Calculated properties

monoclinic zinc diarsenide, wavelength: 850, thickness: 600, diameter: 5, bias: 1.2, gap: G0W0, bands: hse06; G₀W₀@r²SCAN, with r²SCAN's spin-orbit correction; computed photodiode E_g 0.99 eV
W2As4Te3Se [#6]; TASK; computed smallest vertical gap minus fundamental gap at the TASK level 0.32 eV
ZnAu2O2 [#139]; r2SCAN; net magnetic moment μ 0.00 Bohr magnetons per atom
Li2Mg3SnS6 [#12]; HSE06; computed min. direct gap 2.24 eV
gallium(III) telluride [#9], temperature: 600, bands: hse06, carriers: holes, doping: 19; strained cells' levels (r²SCAN, without spin-orbit coupling); deformation potential E_def of the valence band 2.5 eV
CoAl5Te3O18 (310) surface [#12], spin-paired calculation; r2SCAN; specific surface energy 1.73 J m⁻²
Ca2Bi2Te2S3 [P-3m1]; r²SCAN+rVV10; bulk modulus 37 GPa
Ra4SnBi [#107]; r2SCAN; modulus of rigidity (G) 13 GPa; elastic modulus 32 GPa
Cu7Ag (110) surface [#47]; r2SCAN; work function 4.73 eV
Ti2W3Mo5Re4 (217) surface [#123]; PBEsol; specific surface energy 3.50 J m⁻²
Pb2YRuO6 [#12], double counting: following, bands: r2scan, kelvin: 600, wavelength: 633; r²SCAN+DMFT at 600 K with no U on the anions, paramagnetic, from the conductivity under 0.5 eV (remark: as a metal, which may be false); DMFT plasma frequency from the optical conductivity below 0.5 eV 1.63 eV
Rb6In23Sb17 [#143]; r²SCAN+rVV10; formation energy from the elements -0.26 eV per atom
GaAl4N5 [#160]; r2SCAN; bulk modulus 208 GPa
AgNpO4 [#14]; r2SCAN; modulus of rigidity (G) 17 GPa; elastic modulus 48 GPa
VWO4 [#2]; HSEsol; computed bandgap 1.53 eV
Sc5As4Te [#71]; r2SCAN; formation energy from the elements -1.55 eV per atom
bismuth sulfide [#164]; r²SCAN+rVV10; net magnetic moment μ 0.00 Bohr magnetons per atom
Na2(CO2)(C2O4) [C2/c]; PBEsol; atomic volume 14.3 Å^3/atom
Sc2TcAg [#225]; r2SCAN; computed bandgap 0.00 eV
La4AsS3 [#139]; r2SCAN; density 5.67 g cm⁻³; decomposition energy (negative if stable) 3 meV atom⁻¹; atomisation energy per atom 5.73 eV per atom; DOS at the Fermi level 0.49 per eV per atom
Si2TeS [#1]; r²SCAN+rVV10; formation energy from the elements -0.24 eV per atom
GaAl4As5 [R3m], (11-26) surface; r2SCAN (remark: may be polar); specific surface energy 1.04 J m⁻²
Sr3Al2Si3O12 [#230]; r2SCAN; net magnetic moment μ 0.00 Bohr magnetons per atom
Ca3In4O8 [#139]; r2SCAN; atomic volume 14.0 Å^3/atom
LuTiTaO6 (210) surface [#33]; r2SCAN; specific surface energy 1.14 J m⁻²
CsCl-type LiHg [Pm-3m]; r²SCAN+rVV10; net magnetic moment μ 0.00 Bohr magnetons per atom
NaBi2Sb3O11 (111) surface [#201]; r2SCAN; IP 6.77 eV
TlAlO2 [#155], carriers: electrons; PBEsol, with HSE06's band energies; electron mobility along the highest-mobility axis (full matrix elements) 36 cm²/(V s); μ_n in the basal plane of a hexagonal, trigonal or tetragonal structure 36 cm²/(V s); electron mobility along the c axis of a tetragonal, trigonal or hexagonal crystal 5 cm²/(V s); product of the electron mobility and the 3/2 power of the relative DOS effective mass 58 cm²/(V s); electron transport lifetime τ_tr 9 fs; magnitude of the Seebeck coefficient at an electron concentration of 10¹⁸ cm⁻³ in that model 510 μV/K
Hf2GeN4 [#227]; r2SCAN; density 9.48 g cm⁻³; decomposition energy (negative if stable) 123 meV atom⁻¹; atomisation energy per atom 6.29 eV per atom; DOS at the Fermi level 0.08 per eV per atom
PdIn [P213]; r²SCAN+rVV10, from the Fermi surface; ⟨ω_p⟩ 5.37 eV
Mg2MnF6 [#162], temperature: 300; r²SCAN+U; four-phonon contribution to the total scattering rate of heat-carrying phonons at room temperature (BTE, r2SCAN+U) 6.6 %; Λ_50 (r2SCAN+U phonon BTE, 300 K) 21.8 nm
yttrium metaborate [#60]; HSE06; computed min. direct gap 7.11 eV; computed E_g^SOC 7.08 eV; density 3.70 g cm⁻³; decomposition energy (negative if stable) 2 meV atom⁻¹